First-principles data

Formula, Symmetry, Functional, Result
Tl4Dy3BiS8, "R-3m, no. 166", r²SCAN+rVV10 shifted to the HSE06 gap, refractive index at 589 nm (across c) 3.14; refractive index at 589 nm (along c) 3.20
V5Ni4P4, "I4/m, no. 87", r²SCAN, states at the Fermi level per eV per atom of its element (V 3d) 0.95; states at the Fermi level per eV per atom of its element (Ni 3d) 0.52; states at the Fermi level per eV per atom of its element (P 3p) 0.080